Calculated properties

When CN adsorbed on the clean Cu(111) surface (coverage 1.14 per nm², intact) is calculated with rev-vdW-DF2, the shortest bond from adsorbate C to surface Cu is 2.05 Å.